Computed values

Task: estimate the LAK on r²SCAN geometries result for an In atom (neighbours O at 2.05, 2.06, 2.11, 2.18 and 2.49 Å; nearest metal Ga at 3.01 Å; 4.38 Å from the defect) at an O vacancy (charge +1; the missing O was bonded to 2 In and 1 Ga; nearest metals In at 2.0 Å, In at 2.2 Å, Ga at 2.8 Å, Zn at 3.8 Å and Zn at 4.0 Å) in low-density non-crystalline InGaZnO4 (mass density 5.53 g/cm³) (remark: a learned potential made the glass; this form is never the stable one in HSE06).
Answer: s contribution to the local spin moment in the PAW sphere 0.003 electrons, p spin population ρp inside the atom's PAW sphere -0.001 electrons and local d spin magnetization in the PAW sphere 0.001 electrons

Task: estimate the LAK on r²SCAN geometries result for a Ga atom (neighbours O at 1.82, 1.85, 1.92, 1.98 and 2.20 Å; nearest metal Ga at 2.73 Å; 3.27 Å from the defect) at an O vacancy holding one H (charge 0; as H on metal; the missing O was bonded to 2 Ga and 2 Zn; nearest metals Zn at 1.8 Å, Ga at 1.9 Å, Zn at 2.2 Å, Ga at 2.3 Å and Ga at 3.2 Å) in amorphous GaZnO_x (Ga/Zn = 5/1) (remark: a learned potential made the glass; this form is never the stable one in HSE06).
Answer: s contribution to the local spin moment in the PAW sphere -0.003 electrons, p spin population ρp inside the atom's PAW sphere -0.004 electrons and local d spin magnetization in the PAW sphere 0.000 electrons

Q: What does DFT-r2SCAN give for an O atom (neighbours Ga at 1.94 Å (which has 4 O), Zn at 1.94 Å (4 O), Zn at 2.03 Å (4 O); 2.32 Å from the defect) at interstitial H (charge 0; as H on metal; nearest metals Zn at 1.8 Å, Zn at 1.8 Å, Ga at 2.5 Å, Zn at 2.9 Å and Zn at 3.0 Å) in amorphous In-Ga-Zn oxide (In:Ga:Zn = 1:1:2) (remark: a learned potential made the glass; the structure isn't a minimum in HSE06; this form is never the stable one in HSE06)?
A: The s contribution to the local spin moment in the PAW sphere is 0.004 electrons and the p spin population ρp inside the atom's PAW sphere is 0.136 electrons.

Task: estimate the LAK on r²SCAN geometries result for a Ga atom (neighbours O at 1.83, 1.84 and 1.91 Å; H at 1.73 Å; nearest metal Zn at 2.76 Å; 1.73 Å from the defect) at an O vacancy holding one H (charge 0; as H on metal; the missing O was bonded to 2 Ga and 1 Zn; nearest metals Ga at 1.8 Å, Ga at 2.0 Å, Zn at 2.4 Å, Ga at 3.6 Å and Ga at 3.7 Å) in amorphous Ga-Zn oxide (Ga:Zn = 1:1) (remark: a learned potential made the glass; this form is never the stable one in HSE06).
Answer: s contribution to the local spin moment in the PAW sphere 0.004 electrons, p spin population ρp inside the atom's PAW sphere 0.015 electrons and local d spin magnetization in the PAW sphere 0.016 electrons

Q: What does LAK on r²SCAN geometries give for a Ga atom (neighbours O at 1.79, 1.82 and 1.86 Å; nearest metal Ga at 2.72 Å; 1.69 Å from the defect) at an O vacancy holding one H (charge 0; as H on metal; the missing O was bonded to 3 Ga; nearest metals Ga at 1.7 Å, Ga at 2.0 Å, Ga at 2.1 Å, Ga at 3.4 Å and Ga at 3.6 Å) in amorphous 1:3:2 indium-gallium-zinc oxide (remark: a learned potential made the glass; this form is never the stable one in HSE06)?
A: The s contribution to the local spin moment in the PAW sphere is 0.041 electrons, the p spin population ρp inside the atom's PAW sphere is 0.065 electrons and the local d spin magnetization in the PAW sphere is 0.014 electrons.

Q: What does LAK on r²SCAN geometries give for an O atom (neighbours Ga at 1.85 Å (which has 4 O), Ga at 1.87 Å (4 O), Ga at 1.98 Å (3 O); 2.47 Å from the defect) at an O vacancy (charge +1; the missing O was bonded to 3 Ga; nearest metals Ga at 1.6 Å, Ga at 2.8 Å, Ga at 2.9 Å, Ga at 3.2 Å and Ga at 3.3 Å) in amorphous Ga2O3 (remark: a learned potential made the glass; this form is never the stable one in HSE06)?
A: The s contribution to the local spin moment in the PAW sphere is 0.014 electrons and the p spin population ρp inside the atom's PAW sphere is 0.063 electrons.

Task: estimate the LAK on r²SCAN geometries result for a Zn atom (neighbours O at 1.99, 1.99, 2.07, 2.14 and 2.31 Å; H at 1.80 Å; nearest metal Zn at 2.50 Å; 1.8 Å from the defect) at interstitial H (charge 0; as H on metal; nearest metals Zn at 1.8 Å, Zn at 1.8 Å, Zn at 1.8 Å, In at 2.9 Å and Zn at 3.3 Å) in amorphous 5:1:6 indium-gallium-zinc oxide (remark: a learned potential made the glass; the structure isn't a minimum in HSE06; this form is never the stable one in HSE06).
Answer: s contribution to the local spin moment in the PAW sphere -0.007 electrons, p spin population ρp inside the atom's PAW sphere -0.006 electrons and local d spin magnetization in the PAW sphere 0.050 electrons

Q: What does DFT-r2SCAN give for an In atom (neighbours O at 2.13, 2.19, 2.20, 2.23 and 2.32 Å; nearest metal In at 3.06 Å; 1.85 Å from the defect) with the most spin in its sphere at an O vacancy (charge +1; the missing O was bonded to 3 In; nearest metals In at 1.9 Å, In at 2.0 Å, In at 2.1 Å, In at 3.5 Å and In at 3.8 Å) in amorphous InZnO_x (In/Zn = 5/1) (remark: a learned potential made the glass; it may ionize in a larger cell; this form is never the stable one in HSE06)?
A: The s contribution to the local spin moment in the PAW sphere is 0.043 electrons, the p spin population ρp inside the atom's PAW sphere is 0.030 electrons and the local d spin magnetization in the PAW sphere is 0.007 electrons.

Task: estimate the LAK on r²SCAN geometries result for a Zn atom (neighbours O at 1.96, 2.01, 2.15, 2.20 and 2.41 Å; H at 1.81 Å; nearest metal Zn at 2.82 Å; 1.81 Å from the defect) at interstitial H (charge 0; as H on metal; nearest metals Zn at 1.8 Å, Zn at 1.8 Å, Ga at 2.9 Å, Ga at 2.9 Å and Zn at 3.2 Å) in amorphous 1:3:6 indium-gallium-zinc oxide (remark: a learned potential made the glass; the structure isn't a minimum in HSE06; this form is never the stable one in HSE06).
Answer: s contribution to the local spin moment in the PAW sphere -0.004 electrons, p spin population ρp inside the atom's PAW sphere 0.009 electrons and local d spin magnetization in the PAW sphere 0.050 electrons

Q: What does LAK on r²SCAN geometries give for an O atom (neighbours Zn at 1.91 Å (which has 4 O), Zn at 1.96 Å (4 O), In at 2.05 Å (3 O); 3.22 Å from the defect) at an O vacancy (charge +1; the missing O was bonded to 1 In and 2 Zn; nearest metals Zn at 1.8 Å, In at 1.9 Å, Zn at 1.9 Å, Zn at 2.9 Å and In at 3.0 Å) in amorphous 1:1:4 indium-gallium-zinc oxide (remark: a learned potential made the glass; this form is never the stable one in HSE06)?
A: The s contribution to the local spin moment in the PAW sphere is 0.003 electrons and the p spin population ρp inside the atom's PAW sphere is 0.087 electrons.

Q: What does LAK on r²SCAN geometries give for an In atom (neighbours O at 2.07, 2.08, 2.12, 2.24 and 2.34 Å; nearest metal Zn at 3.00 Å; 2.47 Å from the defect) at an O vacancy holding one H (charge 0; as H on metal; the missing O was bonded to 2 In, 1 Ga and 1 Zn; nearest metals Zn at 1.9 Å, In at 1.9 Å, Zn at 2.7 Å, In at 2.7 Å and In at 3.5 Å) in amorphous 4:1:1 indium-gallium-zinc oxide (remark: a learned potential made the glass; it may ionize in a larger cell; this form is never the stable one in HSE06)?
A: The s contribution to the local spin moment in the PAW sphere is 0.002 electrons, the p spin population ρp inside the atom's PAW sphere is 0.002 electrons and the local d spin magnetization in the PAW sphere is 0.001 electrons.

Task: estimate the HSE06 on r²SCAN geometries result for an H atom (neighbours Zn at 1.69 Å (which has 4 O), In at 2.20 Å (5 O); nearest O at 2.42 and 2.42 Å) with the most spin in its sphere at interstitial H (charge 0; as H on metal; nearest metals Zn at 1.7 Å, In at 2.2 Å, Zn at 2.6 Å, Ga at 3.0 Å and Ga at 3.2 Å) in amorphous 5:1:3 indium-gallium-zinc oxide (remark: a learned potential made the glass; the structure isn't a minimum in HSE06; this form is never the stable one in HSE06).
Answer: s contribution to the local spin moment in the PAW sphere 0.248 electrons

Q: What does LAK on r²SCAN geometries give for an In atom (neighbours O at 2.09, 2.14, 2.20, 2.24, 2.24 and 2.34 Å; nearest metal Ga at 2.95 Å; 4.74 Å from the defect) at an O vacancy (charge +1; the missing O was bonded to 1 In, 1 Ga and 1 Zn; nearest metals Ga at 1.9 Å, Zn at 2.0 Å, In at 2.6 Å, In at 3.1 Å and Ga at 3.4 Å) in amorphous 1:2:1 indium-gallium-zinc oxide (remark: a learned potential made the glass; this form is never the stable one in HSE06)?
A: The s contribution to the local spin moment in the PAW sphere is 0.005 electrons, the p spin population ρp inside the atom's PAW sphere is 0.002 electrons and the local d spin magnetization in the PAW sphere is 0.000 electrons.

Task: estimate the DFT-r2SCAN result for an O atom (neighbours Ga at 1.89 Å (which has 4 O), In at 2.04 Å (5 O), In at 2.06 Å (3 O); 2.52 Å from the defect) at an O vacancy holding one H (charge 0; as H on metal; the missing O was bonded to 4 In; nearest metals In at 2.1 Å, In at 2.1 Å, In at 2.6 Å, In at 2.6 Å and In at 2.9 Å) in amorphous 3:1:1 indium-gallium-zinc oxide (remark: a learned potential made the glass; it may ionize in a larger cell; this form is never the stable one in HSE06).
Answer: s contribution to the local spin moment in the PAW sphere 0.004 electrons and p spin population ρp inside the atom's PAW sphere 0.060 electrons

Task: estimate the DFT-r2SCAN result for an H atom (neighbours Zn at 1.72 Å (which has 4 O), Zn at 2.02 Å (4 O), Zn at 2.02 Å (4 O); nearest O at 2.13 and 2.39 Å) with the most spin in its sphere at interstitial H (charge 0; as H on metal; nearest metals Zn at 1.7 Å, Zn at 2.0 Å, Zn at 2.0 Å, Zn at 2.7 Å and Zn at 3.1 Å) in amorphous InZnO_x (In/Zn = 1/3) (remark: a learned potential made the glass; the structure isn't a minimum in HSE06; this form is never the stable one in HSE06).
Answer: s contribution to the local spin moment in the PAW sphere 0.182 electrons

Q: What does DFT-r2SCAN give for a Ga atom (neighbours O at 1.82, 1.84 and 1.85 Å; nearest metal Zn at 3.04 Å; 1.84 Å from the defect) with the most spin in its sphere at an O vacancy (charge +1; the missing O was bonded to 3 Ga; nearest metals Ga at 1.8 Å, Ga at 2.0 Å, Ga at 2.2 Å, Zn at 2.9 Å and Ga at 2.9 Å) in amorphous 1:4:1 indium-gallium-zinc oxide (remark: a learned potential made the glass; it may ionize in a larger cell; this form is never the stable one in HSE06)?
A: The s contribution to the local spin moment in the PAW sphere is 0.100 electrons, the p spin population ρp inside the atom's PAW sphere is 0.091 electrons and the local d spin magnetization in the PAW sphere is 0.006 electrons.

Task: estimate the DFT-r2SCAN result for an O atom (neighbours In at 2.13 Å (which has 6 O), In at 2.17 Å (5 O), In at 2.19 Å (5 O), In at 2.27 Å (6 O); 3.29 Å from the defect) at an O vacancy holding one H (charge 0; as H on metal; the missing O was bonded to 4 In; nearest metals In at 1.9 Å, In at 2.0 Å, In at 2.4 Å, In at 3.8 Å and In at 3.8 Å) in amorphous InGaO_x (In/Ga = 3/1) (remark: a learned potential made the glass; it may ionize in a larger cell; this form is never the stable one in HSE06).
Answer: s contribution to the local spin moment in the PAW sphere 0.005 electrons and p spin population ρp inside the atom's PAW sphere 0.034 electrons